Computed values

* orthorhombic AuNCO (space group Cmcm): r²SCAN+D3(BJ) D_calc 6.505 g/cc, average nearest-neighbor distance ⟨dNN⟩ 1.404 Å, a-axis length 3.229 Å, unit cell dimension c 5.588 Å, average distance from the Au site to its 2 nearest neighbors 2.051 Å
* monoclinic BaZrAsPO8 (space group Cm), biaxial ε∥ = -1.6%, (001) plane: GGA-PBEsol (remark: without LO-TO splitting) maximum zone-center phonon frequency (no LO-TO splitting) 1126 cm-1
* Zr2PdNi3Al2 (space group P3m1): r²SCAN ΔEf -0.7 eV per atom
* tetragonal ruthenium tungsten oxide (RuWO4) (space group I4_1md): AM05 (remark: doubtful: the gap is so narrow that the bands may be crossed or inverted) computed lowest direct band-gap energy E_dir 0.495 eV
* Cd2N2Se3S3 (space group P1): TASK near-Fermi-level density of states (DOS, window half-width ≈ 0.4 eV) 0.167 states/eV per atom
* cubic InTe (indium monotelluride) (space group Fm-3m), ε_[111] = -3%, uniaxial: N12 near-Fermi-level density of states (DOS, window half-width ≈ 0.2 eV) 0.481 states/eV per atom, avg. Fermi velocity vF 9.548 10⁵ m/s, energy difference ΔE with respect to the unstrained lattice 3.268 meV/atom, axial stress under uniaxial loading (tensile positive) -1.062 GPa
* hexagonal Ti-Ir-In compound Ti3Ir2In3 (space group P-62m): vdW-DF-cx (remark: doubtful: it includes the strain energy of another functional's geometry) ΔEf -0.5 eV per atom
* trigonal Al3AsSb2 (space group P3m1): PET-MAD-S 1.6 (machine-learned potential) elastic stiffness constant C44 28.47 GPa, Poisson's ratio (Hill) 0.265, empirically estimated Vickers hardness 4.639 GPa, longitudinal wave speed cL in a polycrystal 4.872 km/s, transverse wave speed cT in a polycrystalline solid 2.753 km/s, Debye temperature derived from elastic moduli 302.9 K
* monoclinic Ca2AlGeP (space group P2_1/m): PBEsol+D3(BJ) (remark: doubtful: it includes the strain energy of another functional's geometry) ΔEf -0.8 eV per atom
* CsHO (space group Cmc21): SOGGA11-X computed energy band gap 7.2 eV
* CaZrPt2Al (space group I-4m2): r²SCAN near-Fermi-level density of states (DOS, window half-width ≈ 0.2 eV) 0.728 states/eV per atom, direction-averaged Drude plasma frequency 3.669 eV, bare in-plane plasma frequency ωp,ab 3.860 eV, free-carrier plasma energy in the c direction 3.254 eV, mean ρ0 × λ over crystal directions 15.06 10⁻¹⁶ Ω m², basal-plane ρλ 13.46 10⁻¹⁶ Ω m²
* rhombohedral Sr-Ni-Au-Cd compound SrNiAuCd (space group R3m), lattice fixed to that of SrNiAuZn: GGA-PBEsol near-Fermi-level density of states (DOS, window half-width ≈ 0.2 eV) 0.399 states/eV per atom, avg. Fermi velocity vF 5.538 10⁵ m/s
* tetragonal beryllium magnesium cadmium telluride (BeMg2CdTe4) (space group P-42m): GGA-PBEsol electron effective mass m* 0.16 mₑ
* tetragonal La2Zn2PSbO2 (space group P4mm): GGA-PBEsol (remark: without LO-TO splitting) maximum zone-center phonon frequency (no LO-TO splitting) 417 cm-1
* monoclinic Ge3Si6C (space group Cm): r²SCAN a-axis length 12.47 Å, cell length b 3.757 Å, unit cell dimension c 9.221 Å, D_calc 3.520 g/cc, average nearest-neighbor distance ⟨dNN⟩ 2.219 Å, conventional unit-cell parameter β 119.5 °
* hexagonal tantalum titanium carbide (TaTiC2) (space group P-6m2): SCAN V/N 11 A^3/atom
* CdCN2 (space group R-3m): r²SCAN Debye temperature derived from elastic moduli 315.8 K
* rhombohedral Sr-Ni-Ag-Zn compound SrNiAgZn (space group R3m): SCAN+rVV10 V/N 21 A^3/atom
* tetragonal Pd-Ni-Ga compound Pd2NiGa (space group P4/mmm): r²SCAN (remark: without LO-TO splitting) maximum zone-center phonon frequency (no LO-TO splitting) 232 cm-1
* rhombohedral Mg2Cd5STe6 (space group R3m), (0001) plane strained biaxially by +2.4%, remaining dimensions unchanged: PET-MAD-S 1.6 (machine-learned potential) energy difference ΔE with respect to the unstrained lattice 10.18 meV/atom, average in-plane normal stress (+ tensile, − compressive) 1.927 GPa
* trigonal GeInSbSe (space group P3m1): DFT-LDA bulk modulus K 35 GPa
* MgYSn2 (space group P4/mmm): r²SCAN-L computed energy band gap 0.0 eV
* tetragonal beryllium zinc sulfide (BeZn4S5) (space group I-4m2), biaxial ε∥ = -1.2%, (001) plane: HISS lowest optical-branch frequency at the BZ center (negative for an imaginary mode) 74.85 cm-1
* tetragonal Ni-Pt-Al compound NiPtAl2 (space group P4/mmm), ε_[001] = -1.6%, uniaxial: rVV10 lowest optical-branch frequency at the BZ center (negative for an imaginary mode) 101.8 cm-1